Calculated properties

gaseous Rh(Me-amd)(CO), name: carbonyl(N,N'-dimethylacetamidinato)rhodium | binary-encounter-Bethe (BEB) theory on Hartree-Fock orbitals with an ωB97M-V threshold (remark: not checked against measurements; Hartree-Fock's electronic state may differ from DFT's) | total electron ionization (EI) cross-section maximum 22.5 Å² | position of the maximum in the electron ionisation cross-section 80 eV
gaseous GeMe2Br2, name: dibromodimethylgermane | binary-encounter-Bethe (BEB) theory on Hartree-Fock orbitals with an ωB97M-V threshold (remark: not checked against measurements) | total electron ionization (EI) cross-section maximum 16.8 Å² | position of the maximum in the electron ionisation cross-section 65 eV
gaseous RuClBr, name: bromochlororuthenium | binary-encounter-Bethe (BEB) theory on Hartree-Fock orbitals with an ωB97M-V threshold (remark: not checked against measurements; Hartree-Fock's electronic state may differ from DFT's) | total electron ionization (EI) cross-section maximum 11.6 Å² | position of the maximum in the electron ionisation cross-section 68 eV
gaseous In(CH2SiMe3)Cl2, name: dichloro(trimethylsilylmethyl)indium | binary-encounter-Bethe (BEB) theory on Hartree-Fock orbitals with an ωB97M-V threshold (remark: not checked against measurements) | total electron ionization (EI) cross-section maximum 23.5 Å² | position of the maximum in the electron ionisation cross-section 73 eV
gaseous ZrF2(NH2), name: amidodifluorozirconium | binary-encounter-Bethe (BEB) theory on Hartree-Fock orbitals with an ωB97M-V threshold (remark: not checked against measurements; Hartree-Fock's electronic state may differ from DFT's) | total electron ionization (EI) cross-section maximum 8.39 Å² | position of the maximum in the electron ionisation cross-section 92 eV
gaseous RuEt(CO)2, name: dicarbonyl(ethyl)ruthenium | binary-encounter-Bethe (BEB) theory on Hartree-Fock orbitals with an ωB97M-V threshold (remark: not checked against measurements; Hartree-Fock's electronic state may differ from DFT's) | total electron ionization (EI) cross-section maximum 15.9 Å² | position of the maximum in the electron ionisation cross-section 83 eV
gaseous BCl(OtBu), name: (tert-butoxo)chloroboron | binary-encounter-Bethe (BEB) theory on Hartree-Fock orbitals with an ωB97M-V threshold (remark: not checked against measurements) | total electron ionization (EI) cross-section maximum 16.1 Å² | position of the maximum in the electron ionisation cross-section 78 eV
gaseous TiBr4, name: titanium tetrabromide | binary-encounter-Bethe (BEB) theory on Hartree-Fock orbitals with an ωB97M-V threshold (remark: not checked against measurements; Hartree-Fock's electronic state may differ from DFT's) | total electron ionization (EI) cross-section maximum 18.1 Å² | position of the maximum in the electron ionisation cross-section 64 eV
gaseous C5F12, name: perfluoropentane | binary-encounter-Bethe (BEB) theory on Hartree-Fock orbitals with an ωB97M-V threshold (remark: its ionization threshold is unsure) | total electron ionization (EI) cross-section maximum 16.9 Å²
gaseous Mo(NtBu)2(NH2), name: amidobis(tert-butylimido)molybdenum | binary-encounter-Bethe (BEB) theory on Hartree-Fock orbitals with an ωB97M-V threshold (remark: not checked against measurements; Hartree-Fock's electronic state may differ from DFT's) | total electron ionization (EI) cross-section maximum 31.6 Å² | position of the maximum in the electron ionisation cross-section 77 eV
gaseous FeS, name: iron monosulfide | binary-encounter-Bethe (BEB) theory on Hartree-Fock orbitals with an ωB97M-V threshold (remark: not checked against measurements; Hartree-Fock's electronic state may differ from DFT's) | total electron ionization (EI) cross-section maximum 6.86 Å² | position of the maximum in the electron ionisation cross-section 62 eV
gaseous BH2Me, name: methylborane | binary-encounter-Bethe (BEB) theory on Hartree-Fock orbitals with an ωB97M-V threshold (remark: not checked against measurements) | total electron ionization (EI) cross-section maximum 5.69 Å² | position of the maximum in the electron ionisation cross-section 71 eV
gaseous NCl2Br, name: bromodichloroamine | binary-encounter-Bethe (BEB) theory on Hartree-Fock orbitals with an ωB97M-V threshold (remark: not checked against measurements) | total electron ionization (EI) cross-section maximum 11.4 Å² | position of the maximum in the electron ionisation cross-section 72 eV
gaseous NbH, name: niobium monohydride | binary-encounter-Bethe (BEB) theory on Hartree-Fock orbitals with an ωB97M-V threshold (remark: not checked against measurements; Hartree-Fock's electronic state may differ from DFT's) | total electron ionization (EI) cross-section maximum 6.99 Å² | position of the maximum in the electron ionisation cross-section 52 eV
gaseous LaHEt2, name: diethylhydridolanthanum | binary-encounter-Bethe (BEB) theory on Hartree-Fock orbitals with an ωB97M-V threshold (remark: not checked against measurements; Hartree-Fock's electronic state may differ from DFT's) | total electron ionization (EI) cross-section maximum 18.5 Å² | position of the maximum in the electron ionisation cross-section 66 eV
gaseous GeI3, name: triiodogermyl radical | binary-encounter-Bethe (BEB) theory on Hartree-Fock orbitals with an ωB97M-V threshold (remark: not checked against measurements) | total electron ionization (EI) cross-section maximum 18.7 Å² | position of the maximum in the electron ionisation cross-section 54 eV
gaseous LaCl2(OiPr), name: dichloro(isopropoxo)lanthanum | binary-encounter-Bethe (BEB) theory on Hartree-Fock orbitals with an ωB97M-V threshold (remark: not checked against measurements; Hartree-Fock's electronic state may differ from DFT's) | total electron ionization (EI) cross-section maximum 20.5 Å² | position of the maximum in the electron ionisation cross-section 74 eV
gaseous ZrCl(OH), name: chloro(hydroxo)zirconium | binary-encounter-Bethe (BEB) theory on Hartree-Fock orbitals with an ωB97M-V threshold (remark: not checked against measurements; its ionization threshold is unsure; Hartree-Fock's electronic state may differ from DFT's; a ground state's spin is unsure) | total electron ionization (EI) cross-section maximum 9.97 Å² | position of the maximum in the electron ionisation cross-section 68 eV
gaseous ZrF2Cl2, name: dichlorodifluorozirconium | binary-encounter-Bethe (BEB) theory on Hartree-Fock orbitals with an ωB97M-V threshold (remark: not checked against measurements; Hartree-Fock's electronic state may differ from DFT's) | total electron ionization (EI) cross-section maximum 10.7 Å² | position of the maximum in the electron ionisation cross-section 87 eV
gaseous Ni(PF3)2, name: bis(trifluorophosphine)nickel | binary-encounter-Bethe (BEB) theory on Hartree-Fock orbitals with an ωB97M-V threshold (remark: not checked against measurements; its ionization threshold is unsure; Hartree-Fock's electronic state may differ from DFT's) | total electron ionization (EI) cross-section maximum 13.4 Å² | position of the maximum in the electron ionisation cross-section 122 eV
gaseous Ga(acac), name: (acetylacetonato)gallium | binary-encounter-Bethe (BEB) theory on Hartree-Fock orbitals with an ωB97M-V threshold (remark: not checked against measurements) | total electron ionization (EI) cross-section maximum 16.4 Å² | position of the maximum in the electron ionisation cross-section 82 eV
gaseous HfCp2, name: bis(cyclopentadienyl)hafnium | binary-encounter-Bethe (BEB) theory on Hartree-Fock orbitals with an ωB97M-V threshold (remark: not checked against measurements; Hartree-Fock's electronic state may differ from DFT's; a ground state's spin is unsure) | total electron ionization (EI) cross-section maximum 27.5 Å² | position of the maximum in the electron ionisation cross-section 68 eV
gaseous Hf(SiH3)Cl3, name: trichloro(silyl)hafnium | binary-encounter-Bethe (BEB) theory on Hartree-Fock orbitals with an ωB97M-V threshold (remark: not checked against measurements; Hartree-Fock's electronic state may differ from DFT's) | total electron ionization (EI) cross-section maximum 16.8 Å² | position of the maximum in the electron ionisation cross-section 68 eV
gaseous HfClBr, name: bromochlorohafnium | binary-encounter-Bethe (BEB) theory on Hartree-Fock orbitals with an ωB97M-V threshold (remark: not checked against measurements; Hartree-Fock's electronic state may differ from DFT's; spin-contaminated) | total electron ionization (EI) cross-section maximum 11.9 Å² | position of the maximum in the electron ionisation cross-section 62 eV
gaseous Ni(CO)4, name: tetracarbonylnickel | binary-encounter-Bethe (BEB) theory on Hartree-Fock orbitals with an ωB97M-V threshold (remark: not checked against measurements; its ionization threshold is unsure; Hartree-Fock's electronic state may differ from DFT's) | total electron ionization (EI) cross-section maximum 13.4 Å² | position of the maximum in the electron ionisation cross-section 110 eV
gaseous Ru(Me-amd)2, name: bis(N,N'-dimethylacetamidinato)ruthenium | binary-encounter-Bethe (BEB) theory on Hartree-Fock orbitals with an ωB97M-V threshold (remark: not checked against measurements; Hartree-Fock's electronic state may differ from DFT's) | total electron ionization (EI) cross-section maximum 34.3 Å² | position of the maximum in the electron ionisation cross-section 77 eV
gaseous Pt(CO)2(NCMe), name: (acetonitrile)dicarbonylplatinum | binary-encounter-Bethe (BEB) theory on Hartree-Fock orbitals with an ωB97M-V threshold (remark: not checked against measurements; Hartree-Fock's electronic state may differ from DFT's) | total electron ionization (EI) cross-section maximum 18.0 Å² | position of the maximum in the electron ionisation cross-section 82 eV
gaseous SO2, name: sulfur dioxide | binary-encounter-Bethe (BEB) theory on Hartree-Fock orbitals with an ωB97M-V threshold (remark: not checked against measurements) | total electron ionization (EI) cross-section maximum 4.96 Å² | position of the maximum in the electron ionisation cross-section 96 eV
gaseous Cr(CO)5, name: pentacarbonylchromium | binary-encounter-Bethe (BEB) theory on Hartree-Fock orbitals with an ωB97M-V threshold (remark: not checked against measurements; its ionization threshold is unsure; Hartree-Fock's electronic state may differ from DFT's) | total electron ionization (EI) cross-section maximum 16.0 Å² | position of the maximum in the electron ionisation cross-section 100 eV
gaseous C4H2, name: butadiyne | binary-encounter-Bethe (BEB) theory on Hartree-Fock orbitals with an ωB97M-V threshold | total electron ionization (EI) cross-section maximum 7.90 Å²
gaseous VOF2, name: difluorooxovanadium | binary-encounter-Bethe (BEB) theory on Hartree-Fock orbitals with an ωB97M-V threshold (remark: not checked against measurements; its ionization threshold is unsure; Hartree-Fock's electronic state may differ from DFT's) | total electron ionization (EI) cross-section maximum 5.86 Å² | position of the maximum in the electron ionisation cross-section 120 eV
gaseous W(iPr)Cl5, name: pentachloro(isopropyl)tungsten | binary-encounter-Bethe (BEB) theory on Hartree-Fock orbitals with an ωB97M-V threshold (remark: not checked against measurements; Hartree-Fock's electronic state may differ from DFT's) | total electron ionization (EI) cross-section maximum 26.6 Å² | position of the maximum in the electron ionisation cross-section 74 eV